Computed values

| Crystal | Symmetry | System | Functional | Remark | V/N [Å³ per atom] |
|---|---|---|---|---|---|
| NaLiZnGeSe<sub>4</sub> | Pc, No. 7 | - | PBEsol+D3(BJ) | - | 24.2 |
| strontium cadmium lead sulfide (Sr<sub>2</sub>CdPbS<sub>4</sub>) | P2/m, No. 10 | - | DFT-r2SCAN | - | 25.6 |
| ordered In<sub>0.5</sub>Al<sub>0.5</sub>Sb | P4/mmm, No. 123 | - | DFT-r2SCAN | doubtful: it relaxed to a cell whose proportions differ from the given one's by over 8% | 25.4 |
| TiSi<sub>6</sub>C<sub>7</sub> | R3m, No. 160 | - | PET-OMAD-S (machine-learned potential) | - | 10.7 |
| titanium vanadium germanide (TiVGe) | I4/mmm, No. 139 | - | DFT-r2SCAN | - | 15.0 |
| Zr<sub>5</sub>V intermetallic | C2/m, No. 12 | - | MACE-MPA-0 (machine-learned potential) | - | 21.8 |
| Rh2CdZn3 | Cmmm | - | MS0 | - | 14.3 |
| Pb<sub>6</sub>CdSTe<sub>6</sub> | R3m, No. 160 | - | DFT-HSE06 | - | 32.3 |
| indium gallium aluminum antimonide (InGa<sub>2</sub>AlSb<sub>4</sub>) | P-42m, No. 111 | (001) in-plane biaxial strain of +2% | DFT-PBEsol | - | 30.7 |
| Zr<sub>4</sub>Ni<sub>4</sub>AlGaSb<sub>2</sub> | I-4, No. 82 | - | GAM | - | 18.4 |
| tellurium disulfide | P-3m1, No. 164 | - | HSE06+D3 | - | 24.7 |
| zinc tin selenide (Zn<sub>2</sub>SnSe<sub>4</sub>) | I-42m, No. 121 | - | r²SCAN+D3(BJ) | - | 25.2 |
| Zr<sub>5</sub>Cd intermetallic | P4/mmm, No. 123 | - | MS-PBEl | - | 22.7 |
| Ta<sub>3</sub>W<sub>2</sub>Mo intermetallic | Cmmm, No. 65 | - | EAM (force field) | - | 16.8 |
| Ti4Ru3Al | P4/mmm | - | DFT-HSE06 | - | 14.6 |
| BaCaF<sub>2</sub>Br<sub>2</sub> | P4mm, No. 99 | - | PET-MAD-S 1.6 (machine-learned potential) | - | 22.5 |